| Compound | Space group | Theory | Result |
|---|---|---|---|
| Cu2BeGeTe4 | I-4 | DFT-HSE06 | magnetic moment 0.0 Bohr magnetons per atom |
| Na2Pb3S4 | C2/m | r2SCAN+rVV10 | V/N 27 Å³/atom |
| trigonal Ti8In4BN3 | P-3m1 | DFT-r2SCAN | V/N 15 Å³/atom |
| monoclinic La-Rh-Sn compound La2Rh2Sn | C2/c | the bands' velocities (r2SCAN, with PBEsol's spin-orbit correction) | plasma frequency (r2SCAN, with any SOC correction) 2.32 eV |